DFT results

IrScH6 (#166); DFT-r2SCAN; total releasable H2 content by weight: 2.49 %